Compound & System & Theory & Remark & Result \\
\hline
wurtzite Al0.75Sc0.25N with La on 16.7% of the cation sites & (0001) film at 0% biaxial strain, one quasi-random Al28Sc12La8N48 cell, lowest unconstrained path found for polarization reversal in 48 formula units & DFT (LDA) & not checked against measurements & ΔE$_{sw}$ (switching barrier) 31.5 meV per formula unit \\
wurtzite-type AlN with zinc substituted on 16.7% and zirconium on 16.7% of the cation sites & stress-free, one quasi-random Al32Zn8Zr8N48 cell, lowest unconstrained path found for polarization reversal in 48 formula units & DFT (LDA) & not checked against measurements & ΔE$_{sw}$ (switching barrier) 67.9 meV per formula unit \\
wurtzite GaN with La on 33.3% of the cation sites & (0001) film at +1% biaxial strain, one quasi-random Ga32La16N48 cell, uniform polarization reversal through the layered hexagonal structure & DFT-r2SCAN & not checked against measurements & ΔE$_{sw}$ (switching barrier) 281.7 meV per formula unit; ΔE(reversed − initial), same dopant site occupancy 5.3 meV per formula unit; c-axis spontaneous polarization, half the polarization change on switching 105.3 μC/cm2 \\
polar Pca2₁ Hf$_{0.5}$Zr$_{0.5}$O$_{2}$ containing Al on 6.25% of cation sites together with compensating O-site vacancies on 1.56% of O sites & (001) film at -2% biaxial strain, one quasi-random Hf15Zr15Al2O63 cell, uniform polarization reversal with oxygen crossing the cation planes, through Pbcm & DFT-PBEsol & not checked against measurements & ΔE$_{sw}$ (switching barrier) 121.7 meV per formula unit; ΔE(reversed − initial), same dopant site occupancy 12.7 meV per formula unit; c-axis spontaneous polarization, half the polarization change on switching 70.2 μC/cm2 \\
wurtzite GaN alloyed with Y at 16.7% of the cation sites & (0001) film at 0% biaxial strain, one quasi-random Ga40Y8N48 cell, lowest unconstrained path found for polarization reversal in 48 formula units & HSE06 on r²SCAN+rVV10 geometries & not checked against measurements & ΔE$_{sw}$ (switching barrier) 87.5 meV per formula unit \\
wurtzite Al$_{0.67}$Sc$_{0.33}$N alloyed with Lu at 4.17% of the cation sites & stress-free, one quasi-random Al30Sc16Lu2N48 cell, uniform polarization reversal through the layered hexagonal structure & r²SCAN+rVV10 & not checked against measurements & ΔE$_{sw}$ (switching barrier) 79.8 meV per formula unit; ΔE(reversed − initial), same dopant site occupancy 0.7 meV per formula unit; c-axis spontaneous polarization, half the polarization change on switching 105.9 μC/cm2 \\
wurtzite GaN alloyed with Er at 41.7% of the cation sites & stress-free, one quasi-random Ga28Er20N48 cell, lowest unconstrained path found for polarization reversal in 48 formula units & DFT-PBEsol & not checked against measurements & ΔE$_{sw}$ (switching barrier) 51.0 meV per formula unit \\
wurtzite GaN with 16.7% Sc on the cation sublattice, the Sc atoms filling neighboring basal planes in turn & stress-free, Ga40Sc8N48 cell, uniform polarization reversal through the layered hexagonal structure & HSE06 on r²SCAN+rVV10 geometries & not checked against measurements & ΔE$_{sw}$ (switching barrier) 366.1 meV per formula unit \\
polar orthorhombic (Pca21) HfO2 with Ti on 9.38% of the cation sites & stress-free, one quasi-random Hf29Ti3O64 cell, lowest unconstrained path found for polarization reversal in 32 formula units & r²SCAN+rVV10 & not checked against measurements; the saddle is unconfirmed & ΔE$_{sw}$ (switching barrier) 53.8 meV per formula unit \\
cation-codoped polar orthorhombic HfO$_{2}$ containing La (6.25% of cation sites) and Nb (6.25% of cation sites) & stress-free, one quasi-random Hf28La2Nb2O64 cell, lowest unconstrained path found for polarization reversal in 32 formula units & r²SCAN+rVV10 & not checked against measurements & ΔE$_{sw}$ (switching barrier) 43.5 meV per formula unit \\
polar Pca2₁ Hf$_{0.5}$Zr$_{0.5}$O$_{2}$ containing Cd on 6.25% of cation sites together with compensating O-site vacancies on 3.12% of O sites & stress-free, one quasi-random Hf15Zr15Cd2O62 cell, uniform polarization reversal with the polar and spacer layers swapping roles & DFT-PBEsol & not checked against measurements & ΔE$_{sw}$ (switching barrier) 58.9 meV per formula unit; ΔE(reversed − initial), same dopant site occupancy 40.3 meV per formula unit; c-axis spontaneous polarization, half the polarization change on switching 49.1 μC/cm2 \\
Hf$_{0.5}$Zr$_{0.5}$O$_{2}$:Si (Pca2₁, Si on 6.25% of cation sites) & (001) film at -2% biaxial strain, one quasi-random Hf15Zr15Si2O64 cell, uniform polarization reversal through the tetragonal structure & DFT-r2SCAN & not checked against measurements & ΔE$_{sw}$ (switching barrier) 38.9 meV per formula unit; ΔE(reversed − initial), same dopant site occupancy 7.1 meV per formula unit; c-axis spontaneous polarization, half the polarization change on switching 48.1 μC/cm2 \\
wurtzite-structure ZnO & (0001) film at -1% biaxial strain, lowest unconstrained path found for polarization reversal in 48 formula units & r²SCAN+rVV10 & not checked against measurements & ΔE$_{sw}$ (switching barrier) 75.1 meV per formula unit \\
HfO$_{2}$:Ce (Pca2₁, Ce on 12.5% of cation sites) & stress-free, one quasi-random Hf28Ce4O64 cell, lowest unconstrained path found for polarization reversal in 32 formula units & DFT (LDA) & not checked against measurements; its saddle is one of uniform reversal & ΔE$_{sw}$ (switching barrier) 45.9 meV per formula unit \\
HfO$_{2}$:Ti (Pca2₁, Ti on 6.25% of cation sites) & (111) film at +3% biaxial strain, one quasi-random Hf30Ti2O64 cell, uniform polarization reversal with oxygen crossing the cation planes, through Pbcm & DFT (LDA) & not checked against measurements & ΔE$_{sw}$ (switching barrier) 181.2 meV per formula unit; ΔE(reversed − initial), same dopant site occupancy 6.8 meV per formula unit; c-axis spontaneous polarization, half the polarization change on switching 77.8 μC/cm2 \\
wurtzite ZnO alloyed with Mg at 50% of the cation sites & (0001) film at +1% biaxial strain, one quasi-random Zn24Mg24O48 cell, lowest unconstrained path found for polarization reversal in 48 formula units & DFT-r2SCAN & not checked against measurements & ΔE$_{sw}$ (switching barrier) 50.3 meV per formula unit \\
wurtzite AlN alloyed with La at 16.7% of the cation sites & stress-free, one quasi-random Al40La8N48 cell, uniform polarization reversal through the layered hexagonal structure & DFT (LDA) & not checked against measurements & ΔE$_{sw}$ (switching barrier) 284.0 meV per formula unit; ΔE(reversed − initial), same dopant site occupancy 10.9 meV per formula unit; c-axis spontaneous polarization, half the polarization change on switching 123.1 μC/cm2 \\
wurtzite Al$_{0.83}$Sc$_{0.17}$N alloyed with La at 12.5% of the cation sites & stress-free, one quasi-random Al34Sc8La6N48 cell, lowest unconstrained path found for polarization reversal in 48 formula units & DFT (LDA) & not checked against measurements & ΔE$_{sw}$ (switching barrier) 26.7 meV per formula unit \\
wurtzite AlN alloyed with Nd at 16.7% of the cation sites & stress-free, one quasi-random Al40Nd8N48 cell, lowest unconstrained path found for polarization reversal in 48 formula units & HSE06 on r²SCAN+rVV10 geometries & not checked against measurements; the saddle is unconfirmed & ΔE$_{sw}$ (switching barrier) 56.7 meV per formula unit \\
polar Pca2₁ HfO$_{2}$ containing Mg on 3.12% of cation sites together with compensating O-site vacancies on 1.56% of O sites & (111) film at -1% biaxial strain, one quasi-random Hf31MgO63 cell, uniform polarization reversal with oxygen crossing the cation planes, through Pbcm & DFT-r2SCAN & not checked against measurements & ΔE$_{sw}$ (switching barrier) 167.2 meV per formula unit; ΔE(reversed − initial), same dopant site occupancy 0.5 meV per formula unit; c-axis spontaneous polarization, half the polarization change on switching 67.1 μC/cm2 \\
cation-codoped polar orthorhombic HfO$_{2}$ containing Gd (3.12% of cation sites) and Ta (3.12% of cation sites) & stress-free, one quasi-random Hf30GdTaO64 cell, uniform polarization reversal with oxygen crossing the cation planes, through Pbcm & r²SCAN+rVV10 & not checked against measurements & ΔE$_{sw}$ (switching barrier) 163.0 meV per formula unit; ΔE(reversed − initial), same dopant site occupancy 0.3 meV per formula unit; c-axis spontaneous polarization, half the polarization change on switching 67.9 μC/cm2 \\
polar Pca2₁ Hf$_{0.5}$Zr$_{0.5}$O$_{2}$ containing Er on 12.5% of cation sites together with compensating O-site vacancies on 3.12% of O sites & stress-free, one quasi-random Hf14Zr14Er4O62 cell, uniform polarization reversal with oxygen crossing the cation planes, through Pbcm & DFT-r2SCAN & not checked against measurements & ΔE$_{sw}$ (switching barrier) 176.0 meV per formula unit; ΔE(reversed − initial), same dopant site occupancy 21.4 meV per formula unit; c-axis spontaneous polarization, half the polarization change on switching 70.7 μC/cm2 \\
wurtzite ZnO alloyed with Mg at 16.7% of the cation sites & (0001) film at -1% biaxial strain, one quasi-random Zn40Mg8O48 cell, lowest unconstrained path found for polarization reversal in 48 formula units & HSE06 on r²SCAN+rVV10 geometries & not checked against measurements & ΔE$_{sw}$ (switching barrier) 56.5 meV per formula unit \\
wurtzite AlN alloyed with Gd at 33.3% of the cation sites & (0001) film at -3% biaxial strain, one quasi-random Al32Gd16N48 cell, uniform polarization reversal through the layered hexagonal structure & DFT-r2SCAN & not checked against measurements & ΔE$_{sw}$ (switching barrier) 454.9 meV per formula unit; ΔE(reversed − initial), same dopant site occupancy 7.4 meV per formula unit \\